* Ca2Al3 (No. 43), (100) surface, 5.1-Å-thick slab: r²SCAN mean nearest-neighbour (NN) spacing 2.839 Å, slab thickness between the outermost nuclei 3.989 Å, min. internuclear distance 2.634 Å
* Ti3Ir2NiIn2Al (Amm2), (010) surface, 12.6 Å film: r²SCAN mean nearest-neighbour (NN) spacing 2.539 Å, slab thickness between the outermost nuclei 10.68 Å, min. internuclear distance 2.382 Å
* Ir4Co5, (110) thin film, roughly 11 Å in thickness, a {100} face of the cubic parent, outermost cobalt substituted with nickel: GGA-PBEsol mean nearest-neighbour (NN) spacing 2.515 Å, thickness t measured between outermost atomic centres 9.045 Å, nearest-neighbor distance between a substituted site and the rest of the film 2.484 Å
* Mg2PdAl (No. 194), (0001) surface, 17.2-Å-thick slab: r²SCAN mean nearest-neighbour (NN) spacing 2.689 Å, slab thickness between the outermost nuclei 15.67 Å, min. internuclear distance 2.533 Å
* Mo2Si3C5 (Imm2), (010) surface, 22.9 Å film: r²SCAN mean nearest-neighbour (NN) spacing 1.900 Å, slab thickness between the outermost nuclei 21.86 Å, min. internuclear distance 1.794 Å
* ordered InAs0.5Sb0.5 (No. 26), (110) surface, 15.4-Å-thick slab: r²SCAN mean nearest-neighbour (NN) spacing 2.676 Å, slab thickness between the outermost nuclei 13.71 Å, min. internuclear distance 2.555 Å
* MoAs2 (C2/m), (010) surface, 9.8 Å film: r²SCAN mean nearest-neighbour (NN) spacing 2.541 Å, slab thickness between the outermost nuclei 8.597 Å, min. internuclear distance 2.461 Å
* CaLa2ZrO6 (R-3), (11-20) surface, 6.0 Å film: HSE mean nearest-neighbour (NN) spacing 2.119 Å, slab thickness between the outermost nuclei 5.127 Å, min. internuclear distance 1.946 Å